Simulation summary

| formula | case | functional | remark | result |
|---|---|---|---|---|
| silanol-terminated alpha-cristobalite SiO$_{2}$ (101) surface, 4.9 OH nm⁻², all single silanols | etch step (*NH)(*O)2SiF + HF(g) → (*O)2SiF2···*NH2 (HF adding across the Si-N back bond; NH in place of one of the site's O neighbours), A = 1.63 nm² per surface cell | r²SCAN+rVV10 | not checked against measurements | adsorption energy before reaction (negative if bound) -0.50 eV; ΔE from the separated reactants to the product -0.53 eV; energy change of reaction from isolated reactants to product, best site found -0.62 eV |
| low-density amorphous InGaZnO$_{4}$ (5.24 g/cm³) | O atom (neighbours Ga at 1.83 Å (which has 3 O), Ga at 1.87 Å (4 O), Zn at 1.94 Å (4 O); 2.93 Å from the defect) at an O vacancy (charge +1; the missing O was bonded to 2 In and 1 Ga; nearest metals Ga at 1.8 Å, In at 2.3 Å, In at 2.4 Å, Ga at 3.2 Å and In at 3.4 Å) | r2SCAN meta-GGA | not checked against measurements; a learned potential made the glass; this form is never the stable one in HSE06 | ¹⁷O isotropic hfcc -60.8 MHz; principal ¹⁷O HFCC (smallest in magnitude) -47.8 MHz; principal value of A(¹⁷O) with the second-largest magnitude -48.0 MHz; largest-magnitude ¹⁷O A-tensor principal component -86.5 MHz |